First-principles data

With transition-state theory on optB88-vdW//r2SCAN+rVV10, we obtain for the reaction O-[C4H12NSi]* + Ru(EtCp)2 → O-Ru(EtCp)* + [C4H12NSi]EtCp (Ru(EtCp)2 = bis(ethylcyclopentadienyl)ruthenium) at a full inhibitor layer of bis(dimethylamino)dimethylsilane (bound by SiMe2(NMe2)2 + H* → SiC4H12N* + C2H7N; 2.1 per nm²) on a-SiO2 (4.1 OH/nm²) (lateral cell area 1.45 nm², under 10 Pa of gas) (remark: not checked against measurements; from a constrained structure, not a true saddle; one patch of a glass that a learned potential made; the final products' energy is unknown; the slab has a lower form; with estimated vibrations) a log10 of the net rate per site in s⁻¹ at 150 °C, ignoring competing reactions of -40.8, a log10 of the net rate per site in s⁻¹ at 250 °C, ignoring competing reactions of -33.6 and a log10 of the net rate per site in s⁻¹ at 350 °C, ignoring competing reactions of -28.7.
With transition-state theory on r2SCAN+rVV10, we obtain for the reaction [C5H7O2]* + MoCl5 → Cl* + [C5H7O2]MoCl4* at a full inhibitor layer of acetylacetone (enol) (bound by Hacac + OH* → C5H7O2* + H2O; 3.3 per nm²), less one molecule per cell, on a-HfO2 (6.7 OH/nm²) (lateral cell area 1.19 nm², under 10 Pa of gas) (remark: not checked against measurements; its electronic state is in doubt; one patch of a glass that a learned potential made; the product can fall back, so it assumes a further step that takes 1 s; with estimated vibrations) a log10 of the net rate per site in s⁻¹ at 250 °C, ignoring competing reactions of -11.8, a log10 of the net rate per site in s⁻¹ at 400 °C, ignoring competing reactions of -12.3 and a log10 of the net rate per site in s⁻¹ at 550 °C, ignoring competing reactions of -12.6.